r²SCAN predicts that Y3RuN (Cmcm) has a n(Y 4d) per atom summed over filled states of 1.8, an occupied Y 4d band center relative to the Fermi level of -2.15 eV, a n(Ru 4d) per atom summed over filled states of 7.6, an occupied Ru 4d band center relative to the Fermi level of -1.78 eV, a n(N 2p) per atom summed over filled states of 4.2 and an occupied N 2p band center relative to the Fermi level of -3.34 eV.

r2SCAN+rVV10 gives Cs2TlAcCl6 (P21/c) a closest Ac–Cl contact distance of 2.86 Å, a closest Tl–Cl contact distance of 3.11 Å and a closest Cs–Cl contact distance of 3.44 Å.

r²SCAN predicts that CoPdGe2 (Pmc21) has an atomic volume of 14.5 Å³/atom.

r²SCAN predicts that Ca2Pd2P (C2/c) has a CIE 1976 lightness of 73, a CIE a* of 3, a color parameter b* of -1 and a chroma (C*ab) of 3.